## Ba3Ti3O8 (Cmcm)
HSE06 results
computed least direct gap: 1.43 eV
density: 5.61 g/cm³
energy above competing phases: 3 meV/atom

## Na2PdSe2 (Cmc2_1)
r²SCANh results
computed least direct gap: 2.04 eV
computed band gap with spin-orbit coupling: 1.51 eV
density: 4.60 g/cm³
energy above competing phases: -42 meV/atom

## FeP4 (iron tetraphosphide) (C222_1)
HSE06 results
computed least direct gap: 2.18 eV
lab value: FeP4 (monoclinic, P21/c): band gap 0.32 eV (300 K, thermal gap, twice the resistivity activation energy, resistivity vs temperature)

## galena (PbS) (Fm-3m)
HSE06 results
computed least direct gap: 0.80 eV
lab value: smallest direct gap 0.41 eV (rocksalt, 300 K, direct)

## GeV3O9 (Cc)
r²SCAN+U results
computed least direct gap: 0.90 eV

## Ba2CrO5 (C2/m)
HSE06 results
computed least direct gap: 2.37 eV

## AgZnGaSe3 (I-42d)
HSE06+D3 results
computed least direct gap: 1.66 eV
computed band gap with spin-orbit coupling: 1.58 eV
density: 5.69 g/cm³
energy above competing phases: 14 meV/atom

## Ca3Ga2S6 (R-3m)
HSE06 results
computed least direct gap: 1.73 eV